| crystal | space group | case | functional | remark | conduction band minimum below the vacuum level [eV] |
|---|---|---|---|---|---|
| ordered Mg0.4Cd0.2Zn0.4Te | I-4m2, tetragonal | (100) facet, 4.4 Å thick layer | AM05 | - | 2.93 |
| HfSHBr | - | free-standing 2D crystal | LAK | doubtful | 4.07 |
| BaZnCl4 | Pbcn | (001) surface, 10.2 Å film | vdW-DF2 | - | 3.61 |
| RbScHgBr6 | P312, trigonal | (11-20) facet, 10.6 Å thick layer | PBEsol | - | 4.79 |
| TiRhAs | - | (110) film, about 8 Å thick (on the ordered crystal's own axes) | PBEsol | - | 4.10 |
| AgTlI2 | I4/mcm, tetragonal | (100) facet, 12.3 Å thick layer | r²SCAN | - | 4.38 |
| CsNaHgF6 | P312, trigonal | (11-20) facet, 5.9 Å thick layer | PBEsol | - | 7.52 |
| In6HgTe4 | P-1, triclinic | (110) facet, 4.0 Å thick layer | r²SCAN | - | 4.10 |
| GaAlSe3 | - | point defect Al_Ga^× in a sheet, 30 atoms per supercell | r²SCAN | doubtful | 4.40 |
| RbTlI2 | R3m, rhombohedral | (11-20) facet, 12.3 Å thick layer | HSE06 | - | 2.04 |
| Ga2BP3 | P3m1, trigonal | (11-20) facet, 5.4 Å thick layer | r2SCAN+D3(BJ)-ATM | - | 5.24 |
| Sr2CdO3 | P-3m1, trigonal | (10-10) facet, 15.4 Å thick layer | r2SCAN+rVV10 | doubtful: the cells may differ in a second way, such as a distortion that only some of them made, so their differences needn't come from the stated change | 1.97 |
| Hf2ZrSnS8 | Pm, monoclinic | free-standing 2D crystal, 1 monolayer | vdW-DF-C09 | - | 5.77 |
| ScOI | - | free-standing 2D crystal | PBEsol | - | 3.74 |
| NaH3ZnO3 | P42bc, tetragonal | (100) facet, 10.7 Å thick layer | r²SCAN | - | 2.53 |
| Cu2ZrS3 | C2/m, monoclinic | (001) facet, 12.8 Å thick layer | HSE06 | - | 3.83 |